Calculated properties

We ran Monte Carlo on r2SCAN's valleys on Ba2InHO3 in P4/nmm (bands: r2scan, direction: fastest, kelvin: 300, field: 100, length: 50) and found that its electron drift velocity v$_d$ at E = 100 kV/cm is 0.40 10⁷ cm/s, its average electron energy at 100 kV/cm is 0.042 eV, its transient electron drift velocity averaged over the initial 50 nm at 100 kV/cm is 0.39 10⁷ cm/s and its Monte Carlo electron mobility along the field is 45 cm2/V·s.

We ran ensemble Monte Carlo (on r2SCAN's valleys corrected by HSE06, with an input set by hand) on MgLi$_3$GeP$_3$ in Cm (bands: hse06, direction: fastest, kelvin: 300, field: 100, length: 50, deformation: 1.4) (remark: with an input chosen by hand, with couplings borrowed from higher states) and found that its electron drift velocity v$_d$ at E = 100 kV/cm is 1.54 10⁷ cm/s, its average electron energy at 100 kV/cm is 0.104 eV, its transient electron drift velocity averaged over the initial 50 nm at 100 kV/cm is 1.51 10⁷ cm/s and its Monte Carlo electron mobility along the field is 330 cm2/V·s.

We ran ensemble Monte Carlo (on r2SCAN's valleys corrected by HSE06) on AlS in P6$_3$/mmc (bands: hse06, direction: fastest, kelvin: 300, field: 100, length: 50) and found that its electron drift velocity v$_d$ at E = 100 kV/cm is 0.61 10⁷ cm/s, its average electron energy at 100 kV/cm is 0.056 eV, its transient electron drift velocity averaged over the initial 50 nm at 100 kV/cm is 0.59 10⁷ cm/s and its Monte Carlo electron mobility along the field is 110 cm2/V·s.